First-principles data

Rb2Pu3VO12 [#12] by r²SCAN+U -> ΔE_hull 167 meV per atom, calculated density 6.10 g cm⁻³
ScMgZn17 [R3m] by r²SCAN -> position of the reflectivity dip 670 nm, minimum reflectance of the dip 63 %
Ti3O4 [Fmm2] by r²SCAN+U -> ΔE_hull 65 meV per atom, calculated density 4.70 g cm⁻³
ZnInSb2 [I-42d] by r²SCAN+rVV10 -> density of states at the Fermi level with spin-orbit coupling 0.51 per eV per atom
β-Pb3(PO4)2 [R-3m] by r²SCAN+rVV10 shifted to the HSE06 gap -> lowest photon energy with direct absorption coefficient α_dir ≥ 1 μm⁻¹ 4.79 eV, computed absorption edge offset above E_g 0.19 eV, lowest photon energy with direct absorption coefficient α_dir ≥ 10 μm⁻¹ 5.54 eV, direct optical absorption coefficient α at λ = 589 nm 0.00 per μm, maximum theoretical PV efficiency for a 0.5-micrometer-thick absorber (direct absorption only) 0.0 %
Au3Sb [#62] by r²SCAN -> Au 5d contribution to N(E_F) in states per eV per Au atom 0.090, Sb 5s contribution to N(E_F) in states per eV per Sb atom 0.042, Sb 5p contribution to N(E_F) in states per eV per Sb atom 0.52
Ca2Rh5Ga4 [#69] by r²SCAN -> NN Rh–Ga separation 2.40 Å, NN Ca–Ga separation 3.26 Å
MnRhIrAl [#216] by r²SCAN -> volume-normalized absorption cross section of a small nanosphere in water (400–700 nm) 13 μm²/μm³, volume-normalized absorption cross section of a small nanosphere in water (700–1350 nm) 5.5 μm²/μm³
Mn2FeF8 [I-42m] by r²SCAN+U -> transport spin polarisation 100 %
Li3Sr2NbN4 [#58] by HSE06 -> computed direct band gap 3.14 eV, computed fundamental gap including spin–orbit effects 3.14 eV
Hf6CrBi2 [#189] by r²SCAN -> m(Cr) 2.38 μB
(BCl3)(BI2Cl) [#6] by r²SCAN + SOC -> spin splitting of the valence band 35 meV, conduction-band spin splitting 0.00 meV